Relaxed structures from a DFT study of Al on Zr's site next to Ta on Zr's site in ZrO2 (P21/c)

They can include metastable forms, forms that only their symmetry keeps from distorting, and reference structures, such as a clean host or a free molecule. Many lattices were held, and may come from another functional. Learned potentials proposed many of the starting structures, and made any amorphous part.

A supercell with the defect (1 Al, 96 O, 1 Ta and 46 Zr atoms, charge -1, net moment 1 μB), relaxed in HSE06:
144
Lattice="-4.2917 -10.4497 -5.2508 4.2917 -10.4497 5.2508 -11.1685 5.2249 5.2802" pbc="T T T"
Ta -3.427 -10.292 -3.735
O -4.923 -9.125 -2.785
O -4.492 -6.568 -2.485
O -4.474 -11.737 -2.432
O -2.651 -9.582 -1.878
O -2.596 -14.768 -1.835
O -7.761 -9.517 -1.819
O -2.587 -4.295 -1.846
Zr -6.074 -10.669 -1.495
Zr -6.03 -5.42 -1.504
Zr -3.812 -13.287 -1.093
Zr -3.797 -8.066 -1.114
Zr -8.961 -8.046 -1.075
O -2.104 -17.394 -0.778
O -2.105 -12.162 -0.771
O -12.378 -6.953 -0.772
O -7.249 -6.912 -0.763
O -2.099 -6.937 -0.797
O -7.279 -12.148 -0.746
O -0.244 -19.862 -0.204
O -5.379 -14.402 -0.112
O -0.216 -14.432 -0.126
O -10.508 -9.183 -0.107
O -5.371 -9.162 -0.126
O -0.244 -9.179 -0.143
O -10.539 -3.964 -0.106
O -0.21 -3.966 -0.132
O -5.32 -3.914 -0.127
O -4.915 -6.466 0.144
O -4.944 -11.721 0.164
O -10.066 -6.495 0.15
O -3.036 -13.973 0.795
O -8.184 -8.74 0.815
O -3.036 -8.745 0.779
O -13.448 -3.567 0.823
O -8.186 -3.525 0.797
O -2.983 -3.445 0.767
Zr -1.353 -18.091 1.104
Zr -6.508 -12.851 1.129
Zr -1.333 -12.843 1.117
Zr -11.658 -7.622 1.12
Zr -6.479 -7.598 1.119
Zr -1.334 -7.608 1.101
Zr -11.698 -2.407 1.114
Zr -6.478 -2.383 1.108
Zr -1.247 -2.255 1.078
Zr -4.233 -15.459 1.537
Zr 0.899 -15.458 1.524
Zr -9.397 -10.231 1.546
Zr -4.248 -10.225 1.539
Zr 0.907 -10.218 1.52
Zr -9.403 -5.002 1.542
Zr 0.914 -4.984 1.519
Zr -4.204 -4.942 1.509
Zr -4.242 0.227 1.547
O -2.524 -6.101 1.825
O -7.694 -0.903 1.845
O -2.522 -16.587 1.853
O -7.698 -11.361 1.873
O -2.538 -11.359 1.853
O -12.871 -6.148 1.877
O -7.698 -6.131 1.867
O -2.555 -0.886 1.894
O -5.801 -14.339 2.517
O -0.633 -14.323 2.501
O -10.952 -9.117 2.526
O -5.806 -9.106 2.512
O -0.652 -9.104 2.497
O -10.978 -3.886 2.513
O -5.8 -3.876 2.505
O -0.62 -3.84 2.506
O -5.807 1.354 2.512
O -5.356 -17.009 2.763
O -10.519 -11.82 2.778
O -5.366 -11.796 2.785
O -0.193 -11.774 2.761
O -10.521 -6.568 2.779
O -5.36 -6.558 2.78
O -0.208 -6.566 2.756
O -10.527 -1.337 2.769
O -5.367 -1.335 2.77
O -8.627 -14.771 3.419
O -3.46 -14.764 3.423
O -3.47 -9.537 3.415
O 1.715 -9.533 3.389
O -8.633 -4.318 3.424
O -3.458 -4.294 3.404
O -8.632 0.916 3.408
O -8.635 -9.559 3.451
Zr -6.926 -15.907 3.741
Zr -12.072 -10.691 3.75
Zr -1.766 -10.67 3.74
Zr -12.09 -5.456 3.745
Zr -6.928 -5.453 3.748
Zr -1.76 -5.439 3.729
Zr -6.945 -0.207 3.741
Zr -6.948 -10.704 3.772
Zr -12.06 -0.212 3.761
Zr 0.504 -8.087 4.135
Zr -9.912 -13.384 4.175
Zr -4.677 -13.289 4.172
Zr 0.611 -13.2 4.166
Zr -9.829 -8.062 4.18
Zr -4.687 -8.066 4.168
Zr -9.837 -2.83 4.163
Zr -4.683 -2.835 4.175
Zr -9.861 2.446 4.182
O 2.346 -12.011 4.446
O -8.159 -12.203 4.497
O -2.971 -12.15 4.482
O -8.13 -6.928 4.501
O -2.975 -6.917 4.468
O -8.132 -1.703 4.478
O -6.24 -9.198 5.145
O -1.089 -9.174 5.124
O -6.248 -3.966 5.142
O -10.957 -11.775 5.413
O -5.817 -11.744 5.408
O -0.62 -11.7 5.387
O -10.945 -6.504 5.408
O -5.803 -6.513 5.439
O -0.637 -6.486 5.387
O -10.942 -1.273 5.404
O -5.8 -1.274 5.403
O -10.646 3.777 5.616
O -3.897 -8.747 6.035
O 1.231 -8.731 6.043
O -9.079 -3.505 6.037
O -8.987 1.625 6.036
O -9.075 -8.726 6.08
O -3.923 -3.531 6.058
Zr -7.385 -7.578 6.431
Zr -2.2 -7.608 6.355
Zr -7.367 -2.394 6.379
Zr -5.112 -10.219 6.794
Zr -5.152 -5.019 6.831
O -8.569 -11.36 7.116
O -3.427 -6.15 7.117
O -8.56 -6.078 7.132
O -8.567 -0.928 7.133
O -6.672 -9.081 7.769
O -6.748 -3.905 7.772
O -6.327 -6.479 8.128
Al -7.913 -5.346 8.798
